According to r2SCAN, CeSeS in Immm has a site moments (Ce) of 0.77 μB and a site moments (S) of -0.03 μB.